Computed values

Compound; Space group; System; Theory; Remark; Result
K2SBr5Cl; I4mm; -; PBEsol+D3(BJ); doubtful; reciprocal of the direction-averaged inverse hole effective mass 0.805 m_e
In2GaAl3As6; P1; Tl substituting for Al (site 2 of 3), 1 in 12; r2SCAN meta-GGA; -; substitutional energy 1.50 eV